First-principles data

According to r2SCAN+D3(BJ), Te substituting for Se (next to 2 Nb and 1 W) in NbWS3Se (P1) (1 in 4) has a lattice constant a of 3.292 Å, a lattice constant b of 5.714 Å, a lattice constant c of 12.93 Å, a mean distance from the doped site to its 3 nearest neighbours of 2.747 Å and a change in volume per atom of 1.503 %.
Experimentally, Ag1 Ti2 (I4/mmm) has a = 2.96, c = 11.85 Å (MoSi2 type (C11b), converted to the accepted unit cell). According to DFT (PBE), Ag1 Ti2 (I4/mmm) has a lattice constant a of 2.936 Å, a lattice constant c of 12.06 Å, a density of 6.506 g/cm³, a mean distance to the nearest neighbour of 2.841 Å and a shortest distance between two atoms of 2.793 Å.